We ran DFT-LDA on polar o-ZrO2 with 18.8% of the cations replaced by Bi and 4.69% of the O sites left vacant as compensation (fully relaxed (zero stress), one Zr26Bi6O61 SQS realization, single ferroelectric domain, Voigt axes 1 ∥ long lattice vector and 3 ∥ P counted from fluorite) (remark: not checked against measurements; a more distorted form of the stress-free polar phase is lower) and found that its elastic stiffness coefficient c44 (Voigt notation) is 70 GPa, its elastic stiffness coefficient c55 (Voigt notation) is 45 GPa and its elastic stiffness coefficient c66 (Voigt notation) is 85 GPa.
When polar o-ZrO2 with 6.25% of the cations replaced by Be and 3.12% of the O sites left vacant as compensation (fully relaxed (zero stress), one Zr30Be2O62 SQS realization, single ferroelectric domain, Voigt axes 1 ∥ long lattice vector and 3 ∥ P counted from fluorite) is calculated with GGA-PBEsol (remark: not checked against measurements), the elastic stiffness coefficient c44 (Voigt notation) is 67 GPa, the elastic stiffness coefficient c55 (Voigt notation) is 69 GPa and the elastic stiffness coefficient c66 (Voigt notation) is 98 GPa.
We ran r2SCAN+rVV10 on polar o-ZrO2 with 6.25% of the cations replaced by Gd and 1.56% of the O sites left vacant as compensation (coherently strained (111) film, +2% biaxial, disorder represented by one Zr30Gd2O63 quasirandom cell, single ferroelectric domain, 1-axis long, 3-axis parallel to the fluorite-referenced polarization) (remark: not checked against measurements) and found that its elastic stiffness coefficient c44 (Voigt notation) is 67 GPa, its elastic stiffness coefficient c55 (Voigt notation) is 51 GPa and its elastic stiffness coefficient c66 (Voigt notation) is 88 GPa.
When polar o-Hf0.5Zr0.5O2 with 6.25% of the cations replaced by Sc and 1.56% of the O sites left vacant as compensation (coherently strained (111) film, +3% biaxial, disorder represented by one Hf15Zr15Sc2O63 quasirandom cell, single ferroelectric domain, 1-axis long, 3-axis parallel to the fluorite-referenced polarization) is calculated with GGA-PBEsol (remark: not checked against measurements), the elastic stiffness coefficient c44 (Voigt notation) is 65 GPa, the elastic stiffness coefficient c55 (Voigt notation) is 29 GPa and the elastic stiffness coefficient c66 (Voigt notation) is 75 GPa.
When polar o-HfO2 with 3.12% of the cations replaced by Sr and 1.56% of the O sites left vacant as compensation (coherently strained (111) film, 0% biaxial, disorder represented by one Hf31SrO63 quasirandom cell, single ferroelectric domain, 1-axis long, 3-axis parallel to the fluorite-referenced polarization) is calculated with DFT-LDA (remark: not checked against measurements), the elastic stiffness coefficient c44 (Voigt notation) is 92 GPa, the elastic stiffness coefficient c55 (Voigt notation) is 93 GPa and the elastic stiffness coefficient c66 (Voigt notation) is 129 GPa.
When HfO2, polar orthorhombic phase (Pca21) ((001)-oriented film, ε = 0% (biaxial), monodomain, x1 along the long cell axis, x3 along P referenced to fluorite) is calculated with r²SCAN (remark: not checked against measurements), the elastic stiffness coefficient c44 (Voigt notation) is 98 GPa, the elastic stiffness coefficient c55 (Voigt notation) is 94 GPa and the elastic stiffness coefficient c66 (Voigt notation) is 138 GPa.
When polar o-Hf0.5Zr0.5O2 with 6.25% of the cations replaced by Al and 1.56% of the O sites left vacant as compensation (coherently strained (001) film, 0% biaxial, disorder represented by one Hf15Zr15Al2O63 quasirandom cell, single ferroelectric domain, 1-axis long, 3-axis parallel to the fluorite-referenced polarization) is calculated with r²SCAN (remark: not checked against measurements), the elastic stiffness coefficient c44 (Voigt notation) is 72 GPa, the elastic stiffness coefficient c55 (Voigt notation) is 56 GPa and the elastic stiffness coefficient c66 (Voigt notation) is 96 GPa.
We ran r2SCAN+rVV10 on polar orthorhombic (Pca21) HfO2 with Al on 6.25% of the cation sites and compensating vacancies on 1.56% of the O sites ((111) film at +2% biaxial strain, one quasi-random Hf30Al2O63 cell, single domain, axis 1 the long one and 3 along the polarization as counted from fluorite) (remark: not checked against measurements) and found that its elastic stiffness coefficient c44 (Voigt notation) is 75 GPa, its elastic stiffness coefficient c55 (Voigt notation) is 27 GPa and its elastic stiffness coefficient c66 (Voigt notation) is 96 GPa.